Calculated properties

Compound & Space group & Case & Functional & Remark & Substitutional energy [eV] \\
\hline
thortveitite-type scandium pyrosilicate & - & $\mathrm{Sb_{Si}}$ defect, on 1 of 6 sublattice sites & PBE & doubtful & 6.96 \\
TiGeO4 & Pnc2 & Bi substituting for Ti, 1 in 4 & PBE & - & 7.39 \\
trigonal ordered GaSe$_{0.75}$S$_{0.25}$ & P3m1 & $\mathrm{Hg_{Ga}}$ defect (site 6 of 8), on 1 of 24 sublattice sites & PBE+D3(BJ) & - & 1.37 \\
trigonal Ti$_{2}$HfCN$_{2}$ & P$\bar{3}$m1 & $\mathrm{Bi_{Ti}}$ defect, on 1 of 8 sublattice sites & WC & doubtful: it includes the strain energy of another functional's geometry & 8.46 \\
tetragonal ordered Ta$_{0.5}$Nb$_{0.5}$Co$_{3}$ & P4/mmm & $\mathrm{Zr_{Ta}}$ defect, on 1 of 4 sublattice sites & MACE-MPA-0 (machine-learned potential) & - & 0.41 \\
hexagonal Zr$_{10}$Al$_{3}$Sb$_{3}$ & P$\bar{6}$2m & $\mathrm{Ge_{Al}}$ defect, on 1 of 6 sublattice sites & MACE-MPA-0 (machine-learned potential) & - & -1.01 \\
trigonal ordered MoSe$_{0.5}$Te$_{1.5}$ & P3m1 & $\mathrm{Br_{Se}}$ defect, on 1 of 4 sublattice sites & r²SCAN+D3(BJ) & - & 0.84 \\
tetragonal thallium indium selenide & I4/mcm & $\mathrm{Sn_{In}}$ defect, on 1 of 8 sublattice sites & LDA & - & 1.03 \\
tetragonal ordered Hf$_{0.5}$Ti$_{0.5}$Ga$_{2}$ & I$\bar{4}$m2 & $\mathrm{Hg_{Ga}}$ defect (next to 6 Ga, 2 Hf and 4 Ti), on 1 of 16 sublattice sites & PBE & doubtful: it includes the strain energy of another functional's geometry & 0.80 \\
GeBi2Te4 & R-3m & Sb substituting for Bi, 1 in 8 & rev-vdW-DF2 & - & 0.24 \\
Cu2S & Cmcm & P substituting for S, 1 in 8 & r²SCAN & - & 0.75 \\
beta-trigermanium tetranitride & - & $\mathrm{Al_{Ge}}$ defect, on 1 of 12 sublattice sites & PET-OMat-S (machine-learned potential) & - & -1.60 \\
rock-salt titanium(IV) carbide & - & $\mathrm{Ta_{Ti}}$ defect, on 1 of 16 sublattice sites & AM05 & doubtful: it includes the strain energy of another functional's geometry & -0.05 \\
rock salt rubidium fluoride & - & K dopant on a Rb site, 1 in 16 & SevenNet-l3i5 (machine-learned potential) & - & -0.09 \\
trigonal Zr$_{2}$SSe$_{2}$Te & P3m1 & $\mathrm{Bi_{Te}}$ defect (site 2 of 2), on 1 of 8 sublattice sites & LDA & doubtful: it includes the strain energy of another functional's geometry & 0.88 \\
rhombohedral ordered Ge$_{0.125}$Si$_{0.875}$ & R3m & $\mathrm{P_{Ge}}$ defect, on 1 of 4 sublattice sites & PET-OMat-S (machine-learned potential) & - & 0.03 \\
trigonal tungsten hemicarbide (W$_{2}$C) & P$\bar{3}$1m & $\mathrm{N_{C}}$ defect (site 2 of 2), on 1 of 9 sublattice sites & PBE & doubtful: it includes the strain energy of another functional's geometry & -0.31 \\
monoclinic BaSrIn$_{2}$O$_{5}$ & Cc & $\mathrm{La_{Ba}}$ defect, on 1 of 4 sublattice sites & PBE & doubtful & -1.05 \\
trigonal ordered GaP$_{0.25}$As$_{0.75}$ & P3m1 & $\mathrm{Al_{Ga}}$ defect (site 3 of 4), on 1 of 16 sublattice sites & MACE-MPA-0+D3(BJ) (machine-learned potential) & - & -0.24 \\
tetragonal RbCu$_{4}$S$_{3}$ & P4/mmm & $\mathrm{Te_{S}}$ defect (8-fold site), on 1 of 12 sublattice sites & PBEsol & - & 0.60 \\
CsBa2PI2 & P-6m2 & Te substituting for I, 1 in 8 & PBE & doubtful: it includes the strain energy of another functional's geometry & 1.24 \\
rhombohedral TiSi$_{4}$C$_{5}$ & R3m & $\mathrm{P_{Si}}$ defect (site 2 of 4), on 1 of 16 sublattice sites & r²SCAN & - & 1.07 \\
orthorhombic ordered Mo$_{0.25}$W$_{0.75}$S$_{2}$ & Imm2 & vanadium substitutional on tungsten (site 1 of 2), on 1 of 6 sublattice sites & r²SCAN+rVV10 & doubtful: it includes the strain energy of another functional's geometry & -0.23 \\
rhombohedral lithium trichlorostannate (LiSnCl$_{3}$) & R3c & $\mathrm{Hg_{Li}}$ defect, on 1 of 6 sublattice sites & SCAN & doubtful: it includes the strain energy of another functional's geometry & 4.18 \\